Calculated properties

compound  system  functional  remark  total in-plane IR intensity per cell (both components added) [km/mol]
OH-terminated α-cristobalite SiO2(101) with 4.9 single Si-OH groups per nm²  band of the O-H stretch of hydrogen-bonded OH bonded to Si (the lower in wavenumber of 2 such; one mode per cell) at the reacting site after the step Sn-O-H* + HfCl4 → Sn-O-HfCl3* + HCl (earlier: SnCl4 binds at O-H and loses Cl as HCl, then H2O replaces the grafted group's Cl with OH, releasing HCl (three times)), cell area 1.6 nm²  GGA-PBEsol  not checked against measurements; the product may have lower forms; rough, from few k-points  1200